## GaP₃Y₂ (P-6m2, hexagonal), using the Sc₂GaP₃ cell parameters
PBEsol results
density of states within about 0.2 eV of the Fermi level: 0.475 states/eV per atom

## B2 NiTi (Pm-3m)
PBEsol results
density of states within about 0.2 eV of the Fermi level: 1.374 states/eV per atom
mean Fermi velocity: 3.453 10⁵ m/s